Calculations on MoO2Cl2* → MoO2Cl* + Cl* on the Mo/Si-terminated (110) surface of tetragonal MoSi2 with rev-vdW-DF2 (remark: this method missed its lab check; it probably has a faster way to split) yield a reaction barrier measured from the adsorbed reactant of 0.29 eV and a transition-state energy relative to the gas-phase reactant of -3.42 eV.
With optB88-vdW//rev-vdW-DF2, we obtain for the reaction Ta((CH3)3CN)(N(CH3)2)* → Ta(N(CH3)2)* + (CH3)3CN* on Si-terminated TaSi2(10-12) (remark: the same calculation in rev-vdW-DF2 missed its lab check) a reaction barrier measured from the adsorbed reactant of 1.56 eV.
With rev-vdW-DF2, we obtain for the elementary step CHNC* + * → HCN* + C* on Mo(111) (remark: this method missed its lab check) a reaction barrier measured from the adsorbed reactant of 1.00 eV.
With r2SCAN+rVV10//rev-vdW-DF2, we obtain for surface decomposition of CH3CCH2* to CH2CCH2* + H* on the Si termination of NiSi2(111) (remark: the same calculation in rev-vdW-DF2 missed its lab check) a reaction barrier measured from the adsorbed reactant of 1.01 eV.
Calculations on the dissociation step *Co(CH2CHCH2)(CO) → *Co(CH2CHCH2) + *CO on the (100) facet of CoSi terminated by both Co and Si with r2SCAN+rVV10//rev-vdW-DF2 (remark: the same calculation in rev-vdW-DF2 missed its lab check; the slab's lower magnetic state isn't used) yield a reaction barrier measured from the adsorbed reactant of 0.32 eV.
Calculations on the reaction Ru(chd)(CO)3* → Ru(chd)(CO)2* + CO* on Ru(0001) precovered with 7.5 H per nm² (1.59 nm² cell, chd: 1,3-cyclohexadiene) with optB88-vdW//rev-vdW-DF2 (remark: the same calculation in rev-vdW-DF2 missed its lab check on clean surfaces' barriers) yield a reaction barrier measured from the adsorbed reactant of 0.04 eV, a transition-state energy relative to the gas-phase reactant of -3.20 eV and a transition-state energy relative to that on the clean surface, both referenced to the gas phase of 0.14 eV.
Calculations on the reaction Ti(N(CH3)2)2Cp(NH)* → Ti(N(CH3)2)2CpN* + H* on N/Ti-terminated TiN(100) with rev-vdW-DF2 (remark: this method missed its lab check) yield a reaction barrier measured from the adsorbed reactant of 1.55 eV.
With optB88-vdW//rev-vdW-DF2, we obtain for the reaction Rh(CH3)F5* → RhF5* + CH3* on Rh(111) (remark: the same calculation in rev-vdW-DF2 missed its lab check; a much lower path may exist) a reaction barrier measured from the adsorbed reactant of 1.35 eV.
With optB88-vdW//rev-vdW-DF2, we obtain for the reaction WOCl3* → WCl3* + O* on Si-terminated tetragonal WSi2(112) (remark: the same calculation in rev-vdW-DF2 missed its lab check; the surface itself rearranges; the saddle has no imaginary mode on a rigid slab; further bonds break past the saddle) a reaction barrier measured from the adsorbed reactant of 0.26 eV.
With optB88-vdW//rev-vdW-DF2, we obtain for the reaction CF3C(O)2CHC(CF3)O* → hfac* + O* on Ir(111) (hfac: hexafluoroacetylacetonate) (remark: the same calculation in rev-vdW-DF2 missed its lab check) a reaction barrier measured from the adsorbed reactant of 0.72 eV.
With RPBE//rev-vdW-DF2, we obtain for the cleavage of the acetylacetonate ligand from adsorbed AlH2(acac) on Al/Rh-terminated RhAl(110) (both fragments remaining adsorbed) (acac: acetylacetonate) (remark: the barrier may be too low, as DFT didn't follow the whole path) a reaction barrier measured from the adsorbed reactant of 4.20 eV and a transition-state energy relative to the gas-phase reactant of 1.90 eV.
Calculations on the bond scission of adsorbed CH2NH that gives CH2* and NH* on the Si-terminated (10-12) surface of NbSi2 with RPBE//rev-vdW-DF2 (remark: the surface itself rearranges) yield a reaction barrier measured from the adsorbed reactant of 1.05 eV and a transition-state energy relative to the gas-phase reactant of -0.08 eV.
Calculations on the reaction Ni(Me-amd)* → Ni(CH3NC(CH3)NCH2)* + H* on Ni(111) (Me-amd: N,N'-dimethylacetamidinate) with r2SCAN+rVV10//rev-vdW-DF2 (remark: the same calculation in rev-vdW-DF2 missed its lab check) yield a reaction barrier measured from the adsorbed reactant of 0.79 eV.
With rev-vdW-DF2, we obtain for the bond scission of adsorbed Ru(CO)3 that gives Ru(CO)2* and CO* on the Al-terminated (100) surface of RuAl (remark: this method missed its lab check) a reaction barrier measured from the adsorbed reactant of 1.55 eV.
Calculations on the reaction SiBr2I* → SiBrI* + Br* on Si-terminated C49-TiSi2(021) (axes a < c < b) with RPBE//rev-vdW-DF2 (remark: the surface itself rearranges; a bond is so stretched that an adsorbate may be little more than its pieces; the barrier may be far too high, as the path may not begin at the reactant's lowest pose) yield a reaction barrier measured from the adsorbed reactant of 0.42 eV.
Calculations on the reaction SiN(CH3)2* → N(CH3)2* + Si* on Ni/Si-terminated NiSi(111) with r2SCAN+rVV10//rev-vdW-DF2 (remark: the same calculation in rev-vdW-DF2 missed its lab check) yield a reaction barrier measured from the adsorbed reactant of 0.52 eV.
Calculations on the reaction star-C4* → CCC* + C* on Al/Ni-terminated NiAl(110) (star-C4: three bare carbon atoms around a fourth) with rev-vdW-DF2 (remark: this method missed its lab check) yield a reaction barrier measured from the adsorbed reactant of 0.76 eV.
Calculations on the reaction SiCl3CH2CHCH2* → SiCl2CH2CHCH2* + Cl* on Si-terminated MnP-type RhSi(011) (axes b < a < c) with RPBE//rev-vdW-DF2 (remark: the reactant is unbound in this method, so this means little) yield a reaction barrier measured from the adsorbed reactant of 1.11 eV.
Calculations on the reaction CH3NH2* → CH3NH* + H* on Al/Co-terminated CoAl(110) with optB88-vdW//rev-vdW-DF2 (remark: the same calculation in rev-vdW-DF2 missed its lab check) yield a reaction barrier measured from the adsorbed reactant of 0.94 eV and a transition-state energy relative to the gas-phase reactant of -0.16 eV.
Calculations on the reaction Ta(N(CH3)2)* → Ta* + N(CH3)2* on N-terminated ε-TaN(10-11) with rev-vdW-DF2 (remark: this method missed its lab check) yield a reaction barrier measured from the adsorbed reactant of 1.01 eV.
With rev-vdW-DF2, we obtain for surface decomposition of H2O* to OH* + H* on the Al termination of Al3Ti(110) (remark: this method missed its lab check) a reaction barrier measured from the adsorbed reactant of 0.56 eV and a transition-state energy relative to the gas-phase reactant of 0.05 eV.
With r2SCAN+rVV10//rev-vdW-DF2, we obtain for the reaction SiHOC(CH3)(CHC(CH3)(O))* → acac* + SiH* on Cu(111) (acac: acetylacetonate) (remark: the same calculation in rev-vdW-DF2 missed its lab check) a reaction barrier measured from the adsorbed reactant of 0.67 eV.